Simulation summary

According to PBE, Sn substituting for Mg in Sc6MgCdC2 (Fm-3m) (1 in 4) (remark: doubtful) has an electronic density of states near the Fermi level (within about 0.4 eV) of 0.829 states/eV per atom.
At the PBEsol level, a hafnium-for-zirconium substitution (Hf_{Zr}) in tetragonal intermetallic ZrV2 (#141) (under -1.2% of biaxial strain in the (001) plane, 25% Hf) shows an electronic density of states near the Fermi level (within about 0.4 eV) of 1.833 states/eV per atom.
According to r2SCAN+rVV10, a silicon-for-aluminum substitution (SiAl) in tetragonal intermetallic RuCuAl4 (#97) (1 in 16) has an electronic density of states near the Fermi level (within about 0.4 eV) of 0.440 states/eV per atom.
At the SCAN level, the neutral titanium vacancy (VTi) (site 2 of 4) in orthorhombic ordered Hf0.125Ti0.875Si (#69) (32-atom cell) shows an electronic density of states near the Fermi level (within about 0.4 eV) of 0.546 states/eV per atom.
At the PBEsol level, Au substituting for Cu (next to 8 Al, 5 Cu and 1 Ir) in IrCu5Al6 (Pmmm) (1 in 10) shows an electronic density of states near the Fermi level (within about 0.4 eV) of 0.238 states/eV per atom.
At the LDA level, orthorhombic zirconium molybdenum sulfide ZrMoS4 (#51) shows an electronic density of states near the Fermi level (within about 0.4 eV) of 0.561 states/eV per atom.
At the rVV10 level, the neutral tungsten vacancy (VW) in ε-Fe2N-type tungsten hemicarbide (27-atom cell) shows an electronic density of states near the Fermi level (within about 0.4 eV) of 0.478 states/eV per atom.
At the PBE level, Ga substituting for Si in WSiGe (Cmmm) (1 in 12) shows an electronic density of states near the Fermi level (within about 0.4 eV) of 0.202 states/eV per atom.